First-principles data

1. Ge-I, Ga<sub>Ge</sub> center, q = -1: r2SCAN meta-GGA d(Ga–Ge) for the 4 closest Ge atoms 2.43 Å, Ga–Ge stretching force constant for the 4 nearest Ge neighbors 6.8 eV/Å²